Simulation summary

| crystal | symmetry | method | static dielectric constant (at 0 K) |
|---|---|---|---|
| Ba3Hf2O7 | I4/mmm | r2SCAN+rVV10 with PBEsol's Born charges and ε∞ | 28.1 |
| orthorhombic LaScO3 | - | LDA | 29.7 |